Calculated properties

Calculations on Mo self-diffusion in bulk bcc Mo with DFT (PBEsol) (remark: the same calculation in r2SCAN missed its lab check) yield a migration barrier of the Mo self-interstitial of 0.03 eV.